Crystal & Case & Method & Remark & Isotropic hyperfine parameter a for ¹¹B [MHz] & b(¹¹B) (A∥ = a + 2b) [MHz] \\
\hline
hexagonal BN & substitutional carbon on the nitrogen site next to a vacancy on the boron sublattice, at the measured lattice, charge -1, spin 1/2, about C1 symmetry, nucleus: B with 3 N at 1.42 to 1.47 Å, 2.4 Å from the atom with the most spin & HSE06 & a lower, rearranged state exists; in a test radical the isotropic part was over 25% off the all-electron value & 0.41 & 1.69 \\